DFT results

NiO4W (P2/c, #13), Al incorporated on the W sublattice, 12.5% Al by r²SCAN (remark: not the ground state; doubtful) → net spin magnetisation per cell 17 Bohr magnetons
Ag2Al2Y (P4/nmm, #129), (110) face, 4.2 Å film by PBEsol → E_surf 1.31 J/m^2
WMoS4, sheet by rSCAN → E_vac − E_VBM 6.09 eV
La3ScO6 (Amm2), (010) surface, 4.7 Å film by r²SCAN → CBM depth below vacuum 2.43 eV
Ta4Pd (Fmmm) by HSE06 → theoretical E_gap 0.00 eV
Ni2Si2Ti (P4/nmm, #129), (100) face, 7.1 Å film by WC (remark: doubtful: it includes the strain energy of another functional's geometry) → E_surf 2.15 J/m^2
Ta2WMo3N4 (P4mm), (110) surface, 8.5 Å film by HSE06 (remark: doubtful: it includes the strain energy of another functional's geometry) → E_surf 2.30 J/m^2
Al3C4Si2Ti3 (P-3m1, #164), neutral Al-on-Si antisite, 48-atom cell by v2-sregTM (remark: doubtful: the cells may differ in a second way, such as a distortion that only some of them made, so their differences needn't come from the stated change) → average DOS within approximately ±0.4 eV of the Fermi level 0.272 states/eV per atom
Zn3Al2Zr3N8 (Cm) by optB88-vdW → theoretical width of the largest electronic gap close to EF 1.764 eV, theoretical energy gap between occupied and unoccupied states 1.764 eV
chalcopyrite AlLiTe2, Ga incorporated on the Al sublattice, 1 in 16 by r²SCAN → lattice parameter a 6.389 Å, lattice constant c 11.83 Å, avg. dopant–NN distance (4 neighbors) 2.635 Å, relative change in mean atomic volume -0.011 %
AgAu5Si (P4/mmm, #123) by HSE06 → average DOS within approximately ±0.4 eV of the Fermi level 0.261 states/eV per atom
Te5Ti3 (P-1, #2), P incorporated on the Te sublattice (site 4 of 5), 1 in 20 by HSE03 → average DOS within approximately ±0.4 eV of the Fermi level 0.472 states/eV per atom
AgAlCd2Se4 (I-42m, #121) by PBEsol → me* 0.09 m_0
MoV6 (C2/m, #12), (100) face, 4.4 Å film by r²SCAN → E_surf 2.95 J/m^2
BaCuSi (P2_13, #198), neutral Si-on-Cu antisite, 24-atom cell by PBEsol → average DOS within approximately ±0.4 eV of the Fermi level 0.542 states/eV per atom
Ag4LaMg8 (I4/mmm, #139) by HSE06 → elastic tensor component C33 95.99 GPa, elastic tensor component C44 11.04 GPa, ν_VRH 0.351